DFT results

r2SCAN meta-GGA gives TiAuAl intermetallic (P6<sub>3</sub>/mmc) a largest sphere-integrated spin magnetisation of 0.81 Bohr magnetons and an energy of the most stable non-altermagnetic spin configuration with respect to the most stable altermagnetic one of -50 meV per magnetic atom. r2SCAN meta-GGA gives AgTeO2(NO3) (Pbcn) a stiffness coefficient c<sub>44</sub> of 19.3 GPa, a stiffness coefficient c<sub>55</sub> of 24.1 GPa and a stiffness coefficient c<sub>66</sub> of 4.1 GPa.